1. zinc blende Al$_{0.83}$Sc$_{0.17}$N doped with 12.5% Lu on the cation sites, no applied stress, one SQS realization with cell contents Al$_{34}$Sc$_8$Lu$_6$N$_{48}$: HSE06 on r2SCAN+rVV10 geometries (remark: this method missed its lab check) calculated band gap (counting any defect levels) 4.06 eV
2. Ir(MeCp)(cod) adsorbed on Ir(211), cod: 1,5-cyclooctadiene: rev-vdW-DF2 (remark: this method missed its lab check) E$_{ad}$ (negative = bound) -4.37 eV, formation energy, ΔE$_{form}$, using solid Ir, CH$_4$ gas and H$_2$ gas as references 10.42 eV
3. amorphous In-Ga-Zn-O (In:Ga:Zn = 1:3:6), O atom (bonded to 1 Ga and 2 Zn; 2.50 Å from the defect) at an O vacancy holding one H (charge -1; as H on metal; the missing O was bonded to 1 In, 2 Ga and 1 Zn; nearest metals Ga at 1.7 Å, Ga at 1.7 Å, Zn at 1.9 Å, In at 2.6 Å and Ga at 3.2 Å): r2SCAN meta-GGA (remark: not checked against measurements; a learned potential made the glass; metals trap two of the electrons, and in HSE06 such forms are almost never as stable as charge +1; without the cell's charged background, about 0.2 eV higher per unit of positive charge; with the core hole its sign may differ) O 1s BE shift (initial state only) vs. mean O BE of the defect-free film -0.32 eV, initial-state O 1s core-level shift (CLS) from the same atom's binding energy in the pristine structure -0.30 eV
4. clean TiN(100), reaction [C4H9O3P]H* + Hf(NMe2)4 → [C4H9O3P]Hf(NMe2)3* + HNMe2 (Hf(NMe2)4 = tetrakis(dimethylamido)hafnium) at a full inhibitor layer of butylphosphonic acid (bound by BuPO3H2 → PC4H10O3* + ½ H2; 5.6 per nm²), 1.78 nm² periodic slab model: rev-vdW-DF2//r2SCAN+rVV10 (remark: not checked against measurements; from a constrained structure, not a true saddle; its electronic state is in doubt) reaction barrier from the adsorbed state 7.05 eV
5. amorphous In-Ga-Zn-O (In:Ga:Zn = 1:3:2), O atom (neighbours In at 2.11 Å (which has 5 O), Ga at 2.12 Å (5 O), Zn at 2.18 Å (5 O), In at 2.24 Å (3 O); 2.36 Å from the defect) at an O vacancy holding one H (charge -1; as H on metal; the missing O was bonded to 2 In, 1 Ga and 1 Zn; nearest metals In at 2.0 Å, In at 2.2 Å, Ga at 2.2 Å, Zn at 2.3 Å and Ga at 3.5 Å): HSE06 on r2SCAN geometries (remark: such values missed their lab check; a learned potential made the glass; metals trap two of the electrons, and in HSE06 such forms are almost never as stable as charge +1) ¹⁷O quadrupolar coupling constant C_Q -3.21 MHz, asymmetry η$_Q$ of the quadrupole coupling tensor 0.51
6. Cu (Fm-3m), C at an interstitial site, energetically preferred site, C with 6 neighboring Cu: r2SCAN meta-GGA smallest ħω of the three localized C modes in a rigid host lattice 73 meV, intermediate ħω of the three localized C modes in a rigid host lattice 73 meV, highest vibrational mode energy ħω of C (host atoms fixed) 73 meV
7. gaseous FeH2(CO)⁺, quartet, rearranged, cation of: carbonyldihydridoiron: ωB97X-D3(BJ) zero point energy (ZPE) 0.587 eV, lowest vibrational frequency in the harmonic approximation 20 cm⁻¹, harmonic wavenumber of the highest-frequency mode 3861 cm⁻¹
8. aqueous cleavage of the Ti-N bond of Ti(NH2)3-NHTi(NH2)3 (a cluster model of a nitrogen-rich nitride of Ti) by H3PO4, 3 additional explicit H₂O, etchant at 1 mol L⁻¹, path starting with binding of the new group at the metal center: r2SCAN-D4/SMD//B3LYP-D4 (remark: this method missed its lab check; in ωB97M-V/SMD it lies below a neighboring minimum, so is no barrier from that side; includes the metal's uptake of water; the metal may hold too few waters; forms with a further bridge, which can be much lower, were left out) free energy of the Ti–O bond-forming transition state TS1 relative to the isolated reactants at 25 °C -377.8 kJ mol⁻¹
9. H interstitial in low-density amorphous InGaZnO$_4$ (4.75 g/cm³), number of atoms: 168, sample index: 8, Fermi level: CBM, reference: ½H$_2$: DD-PBE0 (remark: a learned potential made the glass; the activation energy is too high, to judge by measurements) sum of the lowest formation energy and the long-range migration barrier, charge +1 1.20 eV
10. gaseous CrO(OH)⁻, quintet, anion of: hydroxooxochromium: r2SCAN-D4//ωB97X-D3(BJ) relative electronic energy of the triplet (quintet = 0) 0.46 eV
11. extra hydrogen atom in an interstitial position near the boundary between HfO$_2$ (amorphous) and MoS$_2$ (monolayer), depth of 5.4 Å in amorphous HfO$_2$ from interface 2, 1 O neighbor(s) in charge state +1, 3 Hf neighbor(s) in charge state -1: HISS (remark: one site in one model; shallow levels aren't counted) lowest-energy charge state throughout the monolayer MoS$_2$ gap 1 e
12. single Ru atom on free-standing monolayer 1H-MoS$_2$ with one S of the top layer substituted by O, relaxed adsorption configuration, approached from below: r2SCAN+rVV10 (remark: this method missed its lab check) height above the mid-plane of the sheet -2.71 Å
13. the reaction Co(CH2CHCH2)(CO)3* → Co(CO)3* + CH2CHCH2* on Al/Co-terminated CoAl(110): rev-vdW-DF2 (remark: the program warned about an electronic state) breaking Co-C bond distance at the TS 2.45 Å, magnitude of the TS imaginary frequency with the slab atoms held fixed 54 cm⁻¹, Bader charge on the adsorbate in the transition state (net) -1.12 e, ZPE correction to E$_a$,fwd -0.08 eV
14. ZnO (P63mc) with Mo on 2.08% of the Zn sites (8.8×10²⁰ cm⁻³), periodic array of neutral dopants, at the undoped r2SCAN lattice, no spin-orbit coupling: r2SCAN meta-GGA (remark: not checked against measurements) total moment μ$_{tot}$ per dopant 2.02 Bohr magnetons, local magnetic moment of Mo 1.64 Bohr magnetons, magnetic moment on the ligands of Mo 0.16 Bohr magnetons
15. Al$_2$Sc (Fd-3m), Al self-interstitial, (Al-Sc)_Sc dumbbell interstitial, roughly ∥ ⟨1-11⟩: RPBE + dilute-defect thermodynamics with r2SCAN vibrations (remark: not checked against measurements) log10 c$_{eq}$ (per lattice site) at 400 °C, stoichiometric composition -24.0, log10 of the equilibrium defect concentration per lattice site at 400 °C with 0.2 at.% excess Al -21.9, log10 of the equilibrium defect concentration per lattice site at 400 °C with 0.2 at.% excess Sc -26.2
16. amorphous In-Ga-Zn oxide (In:Ga:Zn = 4:2:3), In atom (with a share of the trapped electrons; neighbours O at 2.18, 2.19, 2.20 and 2.30 Å; nearest metal In at 3.03 Å; 1.41 Å from the defect) at an O vacancy holding one H (charge -1; as H on metal; the missing O was bonded to 1 In, 1 Ga and 2 Zn; nearest metals In at 1.4 Å, In at 2.1 Å, In at 2.1 Å, Zn at 3.0 Å and Ga at 3.4 Å): LAK on r2SCAN geometries (remark: such values missed their lab check, which had only other elements; a learned potential made the glass; metals trap two of the electrons, and in HSE06 such forms are almost never as stable as charge +1; the sign means little, as η is near 1) ¹¹⁵In C_Q -138 MHz, asymmetry η$_Q$ of the quadrupole coupling tensor 0.79